FePd6In (P4/mmm) was studied in r²SCAN, where its volume equals 15.2 Å³ per atom.
Within rev-vdW-DF2, HgAl2Se2 (R-3m, no. 166) is found to have a volume of 27.6 Å³ per atom.